{"compound": "CoAl3", "space_group": "P4/mmm", "system": "(110) surface, 7.8 Å film", "method": "GGA-PBE", "remark": "doubtful", "density of states N(E) averaged over approximately E_F ± 0.2 eV [states/eV per atom]": 0.743}
{"compound": "orthorhombic GaHf2Si", "space_group": "Pmn2_1, no. 31", "system": "(100) face, 5.6-Å-thick slab", "method": "GGA-PBEsol", "density of states N(E) averaged over approximately E_F ± 0.2 eV [states/eV per atom]": 0.745}
{"compound": "Ni2Co", "system": "slab cut parallel to the (0001) plane, ≈12-Å-thick layer, film plane {111} in the underlying cubic frame, outermost Ni exchanged for Cu", "method": "DFT-LDA", "density of states N(E) averaged over approximately E_F ± 0.2 eV [states/eV per atom]": 1.059, "DOS spin polarization near E_F [%]": -64.14, "largest on-site spin moment [μB]": 1.542}
{"compound": "hexagonal ordered Sn0.5Ge0.5", "space_group": "P6_3mc, no. 186", "method": "r²SCAN", "remark": "doubtful", "density of states N(E) averaged over approximately E_F ± 0.2 eV [states/eV per atom]": 0.013}
{"compound": "CoNiSi2", "space_group": "Pmc21", "system": "(010) surface, 5.8 Å film", "method": "GGA-PBEsol", "density of states N(E) averaged over approximately E_F ± 0.2 eV [states/eV per atom]": 0.755}
{"compound": "PtPdSi", "space_group": "I-4m2", "method": "GGA-PBE", "density of states N(E) averaged over approximately E_F ± 0.2 eV [states/eV per atom]": 0.453, "average Fermi velocity [10⁵ m/s]": 6.534}
{"compound": "monoclinic CrTi3N4", "space_group": "C2/m, no. 12", "system": "(010) face, 5.9-Å-thick slab", "method": "r²SCAN", "density of states N(E) averaged over approximately E_F ± 0.2 eV [states/eV per atom]": 0.383, "DOS spin polarization near E_F [%]": -14.24, "largest on-site spin moment [μB]": 2.328}
{"compound": "trigonal MoTiN", "space_group": "P3m1, no. 156", "method": "r²SCAN", "density of states N(E) averaged over approximately E_F ± 0.2 eV [states/eV per atom]": 0.384, "average Fermi velocity [10⁵ m/s]": 5.165}
{"compound": "orthorhombic ordered Hf0.5Ti0.5Si", "space_group": "Pmn2_1, no. 31", "system": "(010) face, 6.6-Å-thick slab", "method": "GGA-PBE", "density of states N(E) averaged over approximately E_F ± 0.2 eV [states/eV per atom]": 0.508}
{"compound": "rock-salt scandium monocarbide", "system": "(001) face, 18.5-Å-thick slab", "method": "GGA-PBEsol", "density of states N(E) averaged over approximately E_F ± 0.2 eV [states/eV per atom]": 0.735}
{"compound": "β-tin elemental silicon", "space_group": "I4_1/amd, no. 141", "system": "(110) face, 10.2-Å-thick slab", "method": "SCC-DFTB (tight binding)", "remark": "doubtful: the k-mesh, or the interpolation on it, may be too coarse", "density of states N(E) averaged over approximately E_F ± 0.2 eV [states/eV per atom]": 0.434}
{"compound": "orthorhombic Ta6CN5", "space_group": "Amm2, no. 38", "system": "(010) face, 9.1-Å-thick slab", "method": "GGA-PBE", "density of states N(E) averaged over approximately E_F ± 0.2 eV [states/eV per atom]": 0.476}